DFT results

* reaction Co(iPr-amd)2(g) + 24 N2O(g) → Co(s) + 12 CO2(g) + 4 HCN(g) + 15 H2(g) + 24 N2(g), iPr-amd: N,N'-diisopropylacetamidinate: rev-vdW-DF2 (remark: this method missed its lab check, putting depositions too far uphill) E_elec(products) − E_elec(reactants) -43.47 eV, Gibbs reaction energy at 200 °C, all gases at 1 bar each -67.81 eV, Gibbs reaction energy at 300 °C, all gases at 1 bar each -71.97 eV, Gibbs reaction energy at 400 °C, all gases at 1 bar each -76.21 eV
* SiF4* dissociation to SiF3* + F* at the (100) surface of iridium: harmonic transition-state theory on RPBE//rev-vdW-DF2 log10 of the reverse rate coefficient in s⁻¹ per surface site at 300 °C, for unit coverages of the reacting species 6.3, log10 of the reactive sticking probability at 300 °C -14.8